Relaxed structures from a DFT study of the gas-phase protolysis SiH3N(CH3)2 + PH3 → CH3N(CH3)SiH2PH2 + H2

They can include metastable forms and fragments. Learned potentials proposed many of the starting structures.

A free molecule (2 C, 10 H, 1 N, 1 P and 1 Si atoms, singlet), relaxed in ωB97X-D3(BJ):
15
pbc="F F F"
C -1.312 0.65 0.772
H -2.161 -0.024 0.579
H -1.358 1.478 0.036
H -1.451 1.087 1.776
N -0.061 -0.084 0.708
C 1.105 0.732 0.991
H 1.227 1.566 0.271
H 2.019 0.118 0.958
H 1.032 1.171 2.002
Si 0.082 -1.412 -0.375
H -1.134 -2.253 -0.232
H 1.307 -2.17 -0.012
P 0.263 -0.924 -2.567
H 1.258 0.068 -2.361
H -0.816 -0.001 -2.547
